First-principles data

At the hybrid DFT (HSE06) level, an Al vacancy next to a F substitutional on O (V_Al–F_O) in alpha-Al2O3 (R-3c) (charge -1, spin 1/2, about C1 symmetry, nucleus: O with 4 Al at 1.86 to 2.08 Å, 2.3 Å from the atom with the most spin) shows a principal ¹⁷O hyperfine value (smallest in size) of -9.94 MHz, a principal ¹⁷O hyperfine value (middle in size) of -10.1 MHz, a principal ¹⁷O hyperfine value (largest in size) of -75.5 MHz and a core-polarization part of the isotropic ¹⁷O hyperfine coupling of 17.8 MHz.
At the hybrid DFT (HSE06) level, an O self-interstitial next to an interstitial H atom (O_i–H_i) in α-quartz SiO2 (charge 0, spin 1/2, about C1 symmetry, nucleus: O with 2 Si at 1.60 to 1.61 Å, 2.32 Å from the atom with the most spin) shows a principal ¹⁷O hyperfine value (smallest in size) of -20.1 MHz, a principal ¹⁷O hyperfine value (middle in size) of -20.3 MHz, a principal ¹⁷O hyperfine value (largest in size) of -54.2 MHz and a core-polarization part of the isotropic ¹⁷O hyperfine coupling of 8.68 MHz.
At the hybrid DFT (HSE06) level, a vacancy of O next to a vacancy of O in monoclinic HfO2 (P21/c) (charge -3, spin 1/2, on the O site with 4 Hf at a mean 2.20 Å and the O site with 4 Hf at a mean 2.20 Å, about Ci symmetry, nucleus: O with 3 Hf at 1.99 to 2.38 Å, 4.67 Å from the atom with the most spin, mean of 2 alike) shows a principal ¹⁷O hyperfine value (smallest in size) of -3.93 MHz, a principal ¹⁷O hyperfine value (middle in size) of -3.94 MHz, a principal ¹⁷O hyperfine value (largest in size) of -5.29 MHz and a core-polarization part of the isotropic ¹⁷O hyperfine coupling of 0.18 MHz.
At the hybrid DFT (HSE06) level, Zn on Ga's site in β-Ga2O3 (C2/m) (charge +1, spin 1, on the Ga site with 4 O at a mean 1.84 Å, about Cs symmetry, nucleus: O with 3 Ga at 1.87 to 2.03 Å, 2.37 Å from the atom with the most spin, mean of 2 alike) shows a principal ¹⁷O hyperfine value (smallest in size) of -7.29 MHz, a principal ¹⁷O hyperfine value (middle in size) of -7.41 MHz, a principal ¹⁷O hyperfine value (largest in size) of -67.1 MHz and a core-polarization part of the isotropic ¹⁷O hyperfine coupling of 17.0 MHz.
According to hybrid DFT (HSE06), an interstitial H atom next to a Li substitutional on Zn (H_i–Li_Zn) in monoclinic InGaZnO4 (P2/m) (Ga and Zn ordered in rows, charge +1, spin 1/2, about C1 symmetry, nucleus: O with 2 Ga at 1.91 to 2.11 Å and 2 Zn at 1.97 to 2.02 Å, 2.65 Å from the atom with the most spin) has a principal ¹⁷O hyperfine value (smallest in size) of 2.35 MHz, a principal ¹⁷O hyperfine value (middle in size) of 2.41 MHz, a principal ¹⁷O hyperfine value (largest in size) of -28.7 MHz and a core-polarization part of the isotropic ¹⁷O hyperfine coupling of 8.61 MHz.
At the hybrid DFT (HSE06) level, an oxygen divacancy (V_O–V_O) in zircon-type HfSiO4 (charge -1, spin 1/2, about C1 symmetry, nucleus: O with 1 Si at 1.70 Å and 2 Hf at 2.09 to 2.22 Å, 4.15 Å from the atom with the most spin) (remark: this charge is never the stable one) shows a principal ¹⁷O hyperfine value (smallest in size) of -15.2 MHz, a principal ¹⁷O hyperfine value (middle in size) of -15.5 MHz, a principal ¹⁷O hyperfine value (largest in size) of -19.6 MHz and a core-polarization part of the isotropic ¹⁷O hyperfine coupling of 0.74 MHz.
According to hybrid DFT (HSE06), an oxygen divacancy (V_O–V_O) in monoclinic HfZrO4 (Pc) (polar orthorhombic phase, Hf and Zr in alternate (001) planes, charge -1, spin 1/2, on the O site with 2 Hf and 2 Zr at a mean 2.19 Å and the O site with 2 Hf and 2 Zr at a mean 2.19 Å, about C1 symmetry, nucleus: O with 2 Hf at 2.04 to 2.13 Å and 1 Zr at 2.16 Å, 3.22 Å from the atom with the most spin) (remark: this charge is never the stable one) has a principal ¹⁷O hyperfine value (smallest in size) of -6.06 MHz, a principal ¹⁷O hyperfine value (middle in size) of -6.28 MHz, a principal ¹⁷O hyperfine value (largest in size) of -11.7 MHz and a core-polarization part of the isotropic ¹⁷O hyperfine coupling of 1.21 MHz.